Simulation summary

[Pb(C₂H₄NO₂)(H₂O)₃]+ in aqueous media, roughly square pyramidal, singlet, ligand bound by 1 amine N and 1 carboxyl O; ligand, in any protonation state: glycinate
functional: B3LYP-D4/C-PCM with no outer waters
O–H bond length of the H with the most positive partial charge: 0.971 Å
zero point energy EZP: 367.6 kJ mol⁻¹
Pb coordination number: 5

SbF₂(OH)₃²⁻ ion in water solution, roughly square pyramidal, singlet
functional: B3LYP-D4/C-PCM with no outer waters
O–H bond length of the H with the most positive partial charge: 0.973 Å
zero point energy EZP: 105.2 kJ mol⁻¹
Sb coordination number: 5

[Ce(OH)(H₂O)₇]²⁺(aq), dodecahedral, doublet
functional: B3LYP-D4/C-PCM with no outer waters
O–H bond length of the H with the most positive partial charge: 0.970 Å
zero point energy EZP: 461.0 kJ mol⁻¹
Ce coordination number: 8

Pt(OH)₄²⁻ ion in water solution, square-planar geometry, singlet state
functional: B3LYP-D4/C-PCM with no outer waters
O–H bond length of the H with the most positive partial charge: 0.968 Å
zero point energy EZP: 131.6 kJ mol⁻¹
symmetric Pt–L stretch frequency (harmonic): 516 cm⁻¹
Pt coordination number: 4

[Sb(HPO₄)(OH)₂(H₂O)]⁻ anion in water, seesaw, singlet, ligand bound by 1 phosphoryl O, protonated at phosphoryl O; ligand, in any protonation state: phosphate
functional: B3LYP-D4/C-PCM with no outer waters
O–H bond length of the H with the most positive partial charge: 0.971 Å
zero point energy EZP: 203.7 kJ mol⁻¹
Sb coordination number: 4

water-solvated [Ni(C₃H₅NO₂S)(H₂O)₃] complex, octahedral, triplet, ligand bound by 1 amine N, 1 carboxyl O and 1 thiol S; ligand, in any protonation state: L-cysteinate
functional: B3LYP-D4/C-PCM with no outer waters
O–H bond length of the H with the most positive partial charge: 0.971 Å
zero point energy EZP: 426.8 kJ mol⁻¹
Ni coordination number: 6

aqueous [ScCl(H2O)7]²⁺, square antiprismatic, singlet
functional: B3LYP-D4/C-PCM with no outer waters
O–H bond length of the H with the most positive partial charge: 0.971 Å
zero point energy EZP: 459.8 kJ mol⁻¹
Sc coordination number: 8

[La(NH₃)(H₂O)₇]3+ cation in aqueous media, square antiprismatic, singlet
functional: B3LYP-D4/C-PCM with no outer waters
O–H bond length of the H with the most positive partial charge: 0.970 Å
zero point energy EZP: 527.0 kJ mol⁻¹
La coordination number: 8